* hydroxylated monoclinic HfO2(-111), with 2.3 terminal OH and 2.3 bridging OH per nm², surface O atom (bonded to 3 Hf, and to Hf of the adsorbate; 1.3 Å below the adsorbate-free surface's top heavy atom) beside the adsorbed product of the step O-H* + HfCp(NMe2)3 → O-Hf(NMe2)3* + CpH, coverage 0.76 per nm²: HSE06 ΔSCF on r2SCAN+rVV10 geometries (remark: its lab check passed, but had no case like this; the product may have lower forms) core-level O 1s binding energy (from the vacuum level of the adsorbate-free surface, calibrated to one measured line) 535.15 eV, core-level O 1s binding-energy shift (relative to the substrate's own line) -0.05 eV
* adsorbed cyclo[C(CHCH₂)CCHCHCH] on the Si-terminated IrSi(011) surface (axes b < a < c): optB88-vdW//rev-vdW-DF2 (remark: the same calculation in rev-vdW-DF2 missed its lab check) formation energy (against CH4(g) and H2(g)) 7.22 eV